| Crystal | Space group | System | Method | Remark | Result |
|---|---|---|---|---|---|
| RbKH2I4 | I422 | - | PBEsol0 | - | K$_0$ 10 GPa |
| LiPoO2Br | P21/m | (010) surface, 4.1 Å film | HSEsol | - | ionization potential 7.49 eV |
| Hg2SeTe | R3m | neutral Se interstitial, 32-atom cell, from the pure elements | HSE06 hybrid DFT | doubtful: it includes the strain energy of another functional's geometry | E$_{form}$ 1.33 eV |
| cesium iridium oxide (Cs$_3$IrO$_4$) | I4/mmm, #139 | Rh$_{\mathrm{Ir}}$ defect, on 1 of 4 sublattice sites | r2SCAN meta-GGA | doubtful | substitution energy E$_{sub}$ 1.31 eV |